First-principles data

At the r²SCAN+rVV10 level, K₆WAs₄ in P6₃mc shows a 4p orbital population per As atom (occupied states) of 4.3 and a normalized first moment of the occupied As 4p projected density of states about the VBM of -1.31 eV.
At the r²SCAN+rVV10 level, Gd₃CBr₅ in P1̄ shows a 5d orbital population per Gd atom (occupied states) of 1.8, a normalized first moment of the occupied Gd 5d projected density of states about the VBM of -3.89 eV, a 4f orbital population per Gd atom (occupied states) of 7.1, a normalized first moment of the occupied Gd 4f projected density of states about the VBM of -6.03 eV, a 2p orbital population per C atom (occupied states) of 3.1 and a normalized first moment of the occupied C 2p projected density of states about the VBM of -4.30 eV.
At the r2SCAN meta-GGA level, La2Cu4ZnAl3 in P-4m2 shows a 3d orbital population per Zn atom (occupied states) of 10, a centroid of the occupied Zn 3d PDOS (E_F = 0) of -7.32 eV, a 3p orbital population per Al atom (occupied states) of 2.6 and a centroid of the occupied Al 3p PDOS (E_F = 0) of -2.34 eV.
According to r2SCAN meta-GGA, IrPdSb in P2₁/m has a 5d orbital population per Ir atom (occupied states) of 8.2, a centroid of the occupied Ir 5d PDOS (E_F = 0) of -2.96 eV, a 4d orbital population per Pd atom (occupied states) of 9.4, a centroid of the occupied Pd 4d PDOS (E_F = 0) of -2.80 eV, a 5s orbital population per Sb atom (occupied states) of 1.6 and a centroid of the occupied Sb 5s PDOS (E_F = 0) of -10.30 eV.
According to r2SCAN meta-GGA, Ni₂Pt₃Cu₃ in Immm has a 3d orbital population per Ni atom (occupied states) of 8.8, a centroid of the occupied Ni 3d PDOS (E_F = 0) of -2.04 eV, a 5d orbital population per Pt atom (occupied states) of 9.1, a centroid of the occupied Pt 5d PDOS (E_F = 0) of -3.40 eV, a 3d orbital population per Cu atom (occupied states) of 9.7 and a centroid of the occupied Cu 3d PDOS (E_F = 0) of -2.61 eV.
At the r2SCAN meta-GGA level, Y2Sn in P-62m shows a 4d orbital population per Y atom (occupied states) of 2.0, a centroid of the occupied Y 4d PDOS (E_F = 0) of -1.64 eV, a 5s orbital population per Sn atom (occupied states) of 1.3, a centroid of the occupied Sn 5s PDOS (E_F = 0) of -7.55 eV, a 5p orbital population per Sn atom (occupied states) of 3.2 and a centroid of the occupied Sn 5p PDOS (E_F = 0) of -2.18 eV.
According to r2SCAN meta-GGA, YNb₄N₆ in Cmcm has a 4d orbital population per Y atom (occupied states) of 1.4, a centroid of the occupied Y 4d PDOS (E_F = 0) of -4.40 eV, a 4d orbital population per Nb atom (occupied states) of 3.2, a centroid of the occupied Nb 4d PDOS (E_F = 0) of -4.40 eV, a 2p orbital population per N atom (occupied states) of 4.1 and a centroid of the occupied N 2p PDOS (E_F = 0) of -4.74 eV.
According to r2SCAN meta-GGA, BaIrGa₄ in Pmma has a 4p orbital population per Ga atom (occupied states) of 2.2 and a centroid of the occupied Ga 4p PDOS (E_F = 0) of -3.31 eV.
According to r2SCAN meta-GGA, WPd₂Pt₃ in P2/m has a 5d orbital population per W atom (occupied states) of 4.8, a centroid of the occupied W 5d PDOS (E_F = 0) of -3.52 eV, a 4d orbital population per Pd atom (occupied states) of 9.2, a centroid of the occupied Pd 4d PDOS (E_F = 0) of -2.97 eV, a 5d orbital population per Pt atom (occupied states) of 8.9 and a centroid of the occupied Pt 5d PDOS (E_F = 0) of -3.71 eV.
At the r2SCAN meta-GGA level, Zn₃Al₂ in R3̄m shows a 3d orbital population per Zn atom (occupied states) of 10, a centroid of the occupied Zn 3d PDOS (E_F = 0) of -7.91 eV, a 3p orbital population per Al atom (occupied states) of 2.4 and a centroid of the occupied Al 3p PDOS (E_F = 0) of -4.59 eV.
According to r2SCAN meta-GGA, ScRh₂Cu in P4/mmm has a 3d orbital population per Sc atom (occupied states) of 1.9, a centroid of the occupied Sc 3d PDOS (E_F = 0) of -2.53 eV, a 4d orbital population per Rh atom (occupied states) of 8.4, a centroid of the occupied Rh 4d PDOS (E_F = 0) of -2.31 eV, a 3d orbital population per Cu atom (occupied states) of 9.7 and a centroid of the occupied Cu 3d PDOS (E_F = 0) of -2.79 eV.
At the r²SCAN+rVV10 level, C₂H₁₅MgNO₁₁S in P1̄ shows a 2p orbital population per O atom (occupied states) of 5.0, a normalized first moment of the occupied O 2p projected density of states about the VBM of -3.03 eV, a 3p orbital population per S atom (occupied states) of 1.2 and a normalized first moment of the occupied S 3p projected density of states about the VBM of -5.84 eV.